First-principles data

The point defect Os_Ge in argutite (germania) (charge +1, spin 3/2, about D2h symmetry, nucleus: Ge with 6 O at 1.87 to 1.95 Å, 3.48 Å from the atom with the most spin, mean of 4 alike) was studied in DD-PBE0 on HSE06 geometries (remark: the ground state is unsure; the isotropic part lacks core polarization), where its isotropic ⁷³Ge hyperfine coupling a equals -1.21 MHz and its axial ⁷³Ge hyperfine coupling b (A∥ = a + 2b) equals -0.14 MHz.

The C_Ge-v_Ge complex in germanium-I (at the measured lattice, charge -2, spin 1, about Cs symmetry, nucleus: Ge with 4 Ge at 2.44 to 2.48 Å, 3.55 Å from the atom with the most spin) was studied in DD-PBE0 on HSE06 geometries (remark: the isotropic part lacks core polarization), where its isotropic ⁷³Ge hyperfine coupling a equals -4.71 MHz and its axial ⁷³Ge hyperfine coupling b (A∥ = a + 2b) equals -1.13 MHz.